Calculated properties

GGA-PBEsol gives monoclinic Ag1 Au3 Ca2 Mg2 Zn2 (C2, No. 5) a density of states within about 0.2 eV of the Fermi level of 0.413 states/eV per atom.
HSE predicts that trigonal ordered Sn0.5Ge0.125Si0.375 (P3m1, No. 156) (at p = 3 GPa) has a density of states within about 0.2 eV of the Fermi level of 0.164 states/eV per atom.
r2SCAN+D3(BJ) predicts that tetragonal Nb3Si2 (niobium silicide) (P4/mbm, No. 127) has a density of states within about 0.2 eV of the Fermi level of 0.636 states/eV per atom.
r²SCAN predicts that monoclinic Bi1 P1 Se3 (P21/m, No. 11) (keeping the BiAsSe3 lattice) has a mean distance to the nearest neighbour of 2.549 Å and a mean distance from the P site to its 6 nearest neighbours of 2.731 Å.
HSEsol predicts that Ti4GaC2Se (P-6m2) has a volume of 13.0 Å³/atom.
HSE gives orthorhombic Ge1 Hg6 La2 Si1 (Amm2, No. 38) a calculated band gap of 0.00 eV.
GGA-PBEsol predicts that Cu4Ga (I-42m) has an energy of formation of 0.22 eV/atom.
SCAN+rVV10 gives hexagonal Ti6Bi2P (titanium bismuth phosphide) (P-62m, No. 189) a density of states within about 0.2 eV of the Fermi level of 0.874 states/eV per atom.